Simulation summary

Compound	Space group	Case	Method	Remark	Result
Al3NiPt2	P-4m2	-	EAM (force field)	-	elastic stiffness coefficient c11 134.9 GPa; elastic stiffness coefficient c12 148.0 GPa; elastic stiffness coefficient c13 121.5 GPa; elastic stiffness coefficient c33 144.2 GPa; elastic stiffness coefficient c44 -8.88 GPa
YTaGe	I4/mmm	-	r2SCAN	-	formation enthalpy -0.7 eV atom⁻¹
AlFeRuZr	F-43m	-	TM	-	average volume per atom 14 Å3/atom
LaYbH2O4	Pm	-2.4% biaxial strain in the (100) plane, other dimensions held	RS-DDH	4f levels left out	theoretical Eg 6.3 eV
GaAlPt2Ir2Ca4	C2	-	HSE06	doubtful: it includes the strain energy of another functional's geometry	formation enthalpy -0.8 eV atom⁻¹
RhIrSrO6	P-31c	-	MACE-MPA-0 (machine-learned potential)	-	Hill shear modulus 30.26 GPa; Young's modulus E in the Hill approximation 80.55 GPa; highest Γ-point phonon frequency of the simulation cell 599.6 cm^-1; energy difference ΔE with respect to the P312 ordered configuration 1.266 meV per atom; ν_VRH 0.331; longitudinal sound velocity vl (polycrystalline) 4.438 km s⁻¹
Hg2CdMgS4	P3m1	at the lattice parameters of MgCdHg2Se4	HSE06	-	theoretical Eg 0.9 eV
Cu4Co2Ni5	Cm	-	HSE06	-	theoretical Eg 0.0 eV
Ni2FeB	Pnma	+0.5% biaxial strain parallel to (001)	r2SCAN	-	net magnetization 0.8 Bohr magnetons per atom
Cd3MgPo4	P-43m	-	HSE06	-	average volume per atom 38 Å3/atom
Al2Zn3Se6	R3	-	evGW@r2SCAN	-	theoretical minimum direct band gap 3.541 eV
Zr3TiC2Sn2	P3m1	+3.6% uniaxial strain along [11-20]	HSE06	-	density of states within about 0.2 eV of the Fermi energy 0.323 states/eV per atom; energy relative to the unstrained structure 15.64 meV per atom; longitudinal stress in uniaxial tension (+) or compression (−) 7.964 GPa